Calculated properties

HSE06 with spin–orbit coupling gives electrons in YAl3N4 in Cm a highest power factor normalised by the relaxation time at 300 K of 2.2 ×10¹⁰ W/(m K² s), a highest power factor normalised by the relaxation time at 600 K of 6.0 ×10¹⁰ W/(m K² s) and a highest power factor normalised by the relaxation time at 900 K of 11 ×10¹⁰ W/(m K² s).
HSE06 with spin–orbit coupling predicts that holes in Sr3B2N4 in Pm-3m has a Seebeck coefficient at 600 K and a carrier concentration of 1e+18 cm⁻³ of 660 μV/K, a Seebeck coefficient at 600 K and a carrier concentration of 1e+19 cm⁻³ of 462 μV/K, a Seebeck coefficient at 600 K and a carrier concentration of 1e+20 cm⁻³ of 268 μV/K and a Seebeck coefficient at 600 K and a carrier concentration of 1e+21 cm⁻³ of 101 μV/K.
HSE06 with spin–orbit coupling gives negative charge carriers (e⁻) in Ag2AlF7Zn in Imma a highest power factor normalised by the relaxation time at 300 K of 3.1 ×10¹⁰ W/(m K² s), a highest power factor normalised by the relaxation time at 600 K of 8.6 ×10¹⁰ W/(m K² s) and a highest power factor normalised by the relaxation time at 900 K of 15 ×10¹⁰ W/(m K² s).
r2SCAN+rVV10 gives CuScSeSrTe2 in Cmcm an average vibrational frequency of the strontium atoms of 101 cm⁻¹, an average vibrational frequency of the copper atoms of 113 cm⁻¹, an average vibrational frequency of the scandium atoms of 174 cm⁻¹, an average vibrational frequency of the tellurium atoms of 105 cm⁻¹ and an average vibrational frequency of the selenium atoms of 143 cm⁻¹.
hybrid DFT (HSE06) predicts that MgZr(SO4)3 in R3c has an optical dielectric constant of 2.45, a RI of 1.56, a birefringence of 0.018, an optical reflectivity at photon energies below Eg of 0.048 and an electronic contribution to the polarizability of 19.3 Å³ per formula unit.
DFT (r2SCAN) predicts that O5TaTe in P1 (remark: signs depend on the cell's orientation) has an electronic contribution to the electro-optic coefficient r62 of -1.63 pm/V, an electronic contribution to the electro-optic coefficient r53 of -1.08 pm/V, an electronic contribution to the electro-optic coefficient r21 of -1.46 pm/V, an electronic contribution to the electro-optic coefficient r32 of -1.02 pm/V, an electronic contribution to the electro-optic coefficient r11 of -0.83 pm/V and an electronic contribution to the electro-optic coefficient r31 of -1.05 pm/V.
DFT (r2SCAN) predicts that Ge4Rh in P3_121 has an unscreened plasma energy ħω_pl of 2.4 eV, an rms electron speed at EF of 0.35 ×10⁶ m/s, a spin-summed density of states at the Fermi energy of 0.31 per eV per atom, an electron–phonon coupling constant λ of 0.59, a transport EPC parameter of 0.58 and a λtr-weighted median phonon energy of 15 meV.
DFT (r2SCAN) predicts that rammelsbergite (As2Ni) in Pnnm has a resistivity ρ at 300 K of 16 micro-ohm cm.
DFT (r2SCAN) gives Ca3Ge2Sr in Pmc2_1 (absolute temperature 600 K) a phonon frequency below which 50% of the heat is carried of 43 cm⁻¹ and a phonon frequency below which 90% of the heat is carried of 126 cm⁻¹.
DFT (r2SCAN) predicts that Ca2CuF6 in Cmce (at 300 K) has a heat-carrier mean free path (median) of 21 nm, a median vg of heat-carrying phonons of 3.0 km s⁻¹ and a τ_median of heat-conducting phonons of 5.8 ps.
HSE06 with spin–orbit coupling gives holes in ScSnNbO6 in P42nm a Seebeck coefficient at 900 K and a carrier concentration of 1e+18 cm⁻³ of 710 μV/K, a Seebeck coefficient at 900 K and a carrier concentration of 1e+19 cm⁻³ of 512 μV/K, a Seebeck coefficient at 900 K and a carrier concentration of 1e+20 cm⁻³ of 315 μV/K and a Seebeck coefficient at 900 K and a carrier concentration of 1e+21 cm⁻³ of 136 μV/K.
r2SCAN+U gives Mg2NiO3 in C2/m a constant-volume specific heat capacity at 298 K of 0.729 J g⁻¹ K⁻¹.